First-principles data

Formula	System	Theory	Remark	Bond-stretching force constant k between B and its nearest Si neighbor [eV/Å²]	Radial force constant kr between B and each of the 2nd to 3rd closest neighbouring Si atoms [eV/Å²]	B–Si stretching force constant for the 4th nearest Si atom [eV/Å²]
4H-SiC	boron replacing carbon, neutral defect with 1 unpaired electron, at the C k site of the 4H polytype	DFT-HSE06	rough, as its electronic state depends on the k-points; the force constants are rough	14.2	9.1	8.1